- monoclinic ordered Sc0.125Al0.875N (Cm, monoclinic), tungsten on the aluminum site (WAl), ordered compound, not a random alloy, Wyckoff site 2a, 4 × N at d_avg = 1.91 Å: DFT-r2SCAN (remark: this charge state isn't settled) d_min(W–N), q = 0 2.01 Å, tungsten displacement from the lattice site in the 0 charge state 0.27 Å
- h-BN (P63/mmc), W on B's site: DD-RSH-CAM d_min(W–N), q = +3 1.79 Å, tungsten displacement from the lattice site in the +3 charge state 0.96 Å, d_min(W–N), q = +2 1.84 Å, tungsten displacement from the lattice site in the +2 charge state 1.05 Å, d_min(W–N), q = +1 1.89 Å, tungsten displacement from the lattice site in the +1 charge state 1.15 Å